Simulation summary

Formula; Case; Functional; Remark; ¹⁷O quadrupole coupling constant (C_Q) [MHz]
low-density amorphous InGaZnO₄ (5.24 g/cm³); O atom (bonded to 2 In and 2 Zn at 1.93 to 2.18 Å), pristine, quenched model 8; HSE06 on r2SCAN geometries; "such values missed their lab check; a learned potential made the glass; the sign means little, as η is near 1"; 1.24